First-principles data

the polar o-phase of HfO<sub>2</sub> (Pca2₁) ((101) layer, -2% biaxial strain, lowest polarization-inversion path found with no constraint on the path, 32 formula units) was studied in HSE06 on r²SCAN+rVV10 geometries (remark: the saddle is unconfirmed), where its calculated band gap E<sub>g</sub> (at the transition state) equals 6.35 eV.

Within HSE06 on r²SCAN+rVV10 geometries, a 4-layer stack of BN in Ab Ca Bc Cb stacking (stacking order: bottom → top, anions: uppercase) (remark: not checked against measurements) is found to have a calculated band gap E<sub>g</sub> of 5.55 eV.

Within r²SCAN+rVV10, charge-compensated Er-doped tetragonal ZrO<sub>2</sub> (P42/nmc) with Er on 6.25% of cation sites and vacancies on 1.56% of O sites (in-plane cell vectors of the polar phase's (001) plane scaled by +2% biaxial strain, own orientation of lowest energy, one special quasi-random Zr<sub>30</sub>Er<sub>2</sub>O<sub>63</sub> cell) (remark: not checked against measurements; the tetragonal cell is distorted, and is tetragonal only on average; 4f levels left out) is found to have a calculated band gap E<sub>g</sub> (counting any defect levels) of 4.47 eV.

Er-substituted AlN in the layered hexagonal phase, kept flat, with Er at 25% cation-site occupancy (zero stress, one Al<sub>36</sub>Er<sub>12</sub>N<sub>48</sub> special quasirandom structure (SQS)) was studied in r²SCAN+rVV10 (remark: the same calculation in HSE06 missed its lab check; 4f levels left out), where its calculated band gap E<sub>g</sub> (counting any defect levels) equals 2.08 eV.